Computed values

| crystal | symmetry | system | method | remark | result |
|---|---|---|---|---|---|
| YPd2Si2 | I4/mmm | r2SCAN structure | r²SCAN | - | ballistic conductance per area (across the (001) plane) 0.823 ×10¹⁵ S/m²; ballistic conductance per area (across the (100) plane) 0.561 ×10¹⁵ S/m²; ballistic conductance per area (across the (110) plane) 0.544 ×10¹⁵ S/m²; ballistic conductance per area (across the (101) plane) 0.624 ×10¹⁵ S/m²; ballistic conductance per area (across the (111) plane) 0.570 ×10¹⁵ S/m² |
| orthorhombic Rb3Au7 | Cmmm, #65 | after r2SCAN structural relaxation, unit cell with a < c < b | LAK | - | ballistic conductance per area (across the (001) plane) 0.302 ×10¹⁵ S/m²; ballistic conductance per area (across the (100) plane) 0.135 ×10¹⁵ S/m²; ballistic conductance per area (across the (010) plane) 0.165 ×10¹⁵ S/m²; ballistic conductance per area (across the (110) plane) 0.148 ×10¹⁵ S/m²; ballistic conductance per area (across the (101) plane) 0.229 ×10¹⁵ S/m²; ballistic conductance per area (across the (011) plane) 0.274 ×10¹⁵ S/m² |
| MgPd5P | P4/mmm | - | HSE06 | not checked against measurements | ballistic conductance per area (across the (001) plane) 0.427 ×10¹⁵ S/m²; ballistic conductance per area (across the (100) plane) 0.332 ×10¹⁵ S/m²; ballistic conductance per area (across the (110) plane) 0.351 ×10¹⁵ S/m²; ballistic conductance per area (across the (101) plane) 0.392 ×10¹⁵ S/m²; ballistic conductance per area (across the (111) plane) 0.390 ×10¹⁵ S/m²; ballistic conductance per area (mean over all planes) 0.396 ×10¹⁵ S/m² |
| B33 ZrAl | - | - | TASK | not checked against measurements | ballistic conductance per area (across the (111) plane) 0.693 ×10¹⁵ S/m²; ballistic conductance per area (mean over all planes) 0.569 ×10¹⁵ S/m² |
| CaPtCd | Pnma | r2SCAN structure, axes b < a < c | r²SCAN | - | ballistic conductance per area (across the (001) plane) 0.435 ×10¹⁵ S/m²; ballistic conductance per area (across the (100) plane) 0.386 ×10¹⁵ S/m²; ballistic conductance per area (across the (010) plane) 0.398 ×10¹⁵ S/m²; ballistic conductance per area (across the (110) plane) 0.427 ×10¹⁵ S/m²; ballistic conductance per area (across the (101) plane) 0.400 ×10¹⁵ S/m²; ballistic conductance per area (across the (011) plane) 0.429 ×10¹⁵ S/m² |
| orthorhombic YRhB4 | Pbam, #55 | geometry optimized at the r²SCAN level, axis convention c < a < b | LAK | - | ballistic conductance per area (across the (111) plane) 0.259 ×10¹⁵ S/m² |
| orthorhombic Pd2Sn | - | relaxed using the r2SCAN functional, b the shortest axis and c the longest | LAK | - | ballistic conductance per area (across the (111) plane) 0.566 ×10¹⁵ S/m² |
| orthorhombic CaAu2 | Imma, #74 | r2SCAN-optimized geometry with lattice parameters a < b < c | HSE06 | - | ballistic conductance per area (across the (001) plane) 0.497 ×10¹⁵ S/m²; ballistic conductance per area (across the (100) plane) 0.543 ×10¹⁵ S/m²; ballistic conductance per area (across the (010) plane) 0.392 ×10¹⁵ S/m²; ballistic conductance per area (across the (110) plane) 0.535 ×10¹⁵ S/m²; ballistic conductance per area (across the (101) plane) 0.539 ×10¹⁵ S/m²; ballistic conductance per area (across the (011) plane) 0.446 ×10¹⁵ S/m² |